At the the Boltzmann equation for a metal (r²SCAN, scaled by Ziman's formula, with PBEsol's spin-orbit correction) level, SrGaSn (space group P63/mmc) shows an electron-phonon resistivity at 77 K in the Ziman approximation of 15.24 uOhm cm.
According to the Boltzmann equation for a metal (r²SCAN, scaled by Ziman's formula, with PBEsol's spin-orbit correction), AuCu3-type YbSn3 has an electron-phonon resistivity at 77 K in the Ziman approximation of 3.91 uOhm cm.
At the the Boltzmann equation for a metal (r²SCAN, scaled by Ziman's formula, with PBEsol's spin-orbit correction) level, hexagonal CaLaPt2P2 (space group P-6m2) (spin-orbit: if heavy) shows an electron-phonon resistivity at 77 K in the Ziman approximation of 3.71 uOhm cm.
According to the Boltzmann equation for a metal (r²SCAN, scaled by Ziman's formula, with PBEsol's spin-orbit correction), orthorhombic Sc4Bi3Se (space group Cmmm) has an electron-phonon resistivity at 77 K in the Ziman approximation of 5.72 uOhm cm.
According to the Boltzmann equation for a metal (r²SCAN, scaled by Ziman's formula, with PBEsol's spin-orbit correction), tetragonal HfTa2N (space group P4/nmm) has an electron-phonon resistivity at 77 K in the Ziman approximation of 6.59 uOhm cm.
At the the Boltzmann equation for a metal (r²SCAN, scaled by Ziman's formula, with PBEsol's spin-orbit correction) level, Th5Sc3 (space group P4/mmm) shows an electron-phonon resistivity at 77 K in the Ziman approximation of 17.29 uOhm cm.
According to the Boltzmann equation for a metal (r²SCAN, scaled by Ziman's formula, with PBEsol's spin-orbit correction), rhombohedral CuGeAsTe (space group R3m) has an electron-phonon resistivity at 77 K in the Ziman approximation of 9.74 uOhm cm.
At the the Boltzmann equation for a metal (r²SCAN, scaled by Ziman's formula, with PBEsol's spin-orbit correction) level, hexagonal Hf2GeC (space group P6_3/mmc) shows an electron-phonon resistivity at 77 K in the Ziman approximation of 5.46 uOhm cm.
At the the Boltzmann equation for a metal (r²SCAN, scaled by Ziman's formula, with PBEsol's spin-orbit correction) level, TaNb5C4 (space group C2/m) shows an electron-phonon resistivity at 77 K in the Ziman approximation of 3.71 uOhm cm.
According to the Boltzmann equation for a metal (r²SCAN, scaled by Ziman's formula, with PBEsol's spin-orbit correction), tetragonal In2SbTe (space group P4/mmm) has an electron-phonon resistivity at 77 K in the Ziman approximation of 4.81 uOhm cm.
According to the Boltzmann equation for a metal (r²SCAN, scaled by Ziman's formula, with PBEsol's spin-orbit correction), rhombohedral LuZrN2 (space group R-3m) has an electron-phonon resistivity at 77 K in the Ziman approximation of 1.05 uOhm cm.
At the the Boltzmann equation for a metal (r²SCAN, scaled by Ziman's formula, with PBEsol's spin-orbit correction) level, trigonal Sc2HfN3 (space group P-3m1) shows an electron-phonon resistivity at 77 K in the Ziman approximation of 0.81 uOhm cm.
According to the Boltzmann equation for a metal (r²SCAN, scaled by Ziman's formula, with PBEsol's spin-orbit correction), trigonal ditantalum nitride (space group P-31m) has an electron-phonon resistivity at 77 K in the Ziman approximation of 5.38 uOhm cm.